r²SCAN gives dangling bond on a germanium atom with two Ge and one O nearest neighbors, in the vicinity of the GeO$_2$/Ge(001) interface (0.9 Å into the Ge from interface 1, total charge 0, reaction: Ge• + NH3 → Ge-NH2 + H) (remark: one path at one site in one model; the bonds that change differ from those named; the released atom ends up bonded, not free; not checked against measurements) an energy change from the isolated neutral dangling bond and gaseous NH$_3$ to the initial state of -0.80 eV, a transition-state energy relative to the isolated neutral dangling bond and gas-phase NH$_3$ of 0.80 eV and an E$_{FS}$ − E(DB⁰) − E(NH$_3$, gas) of 0.62 eV.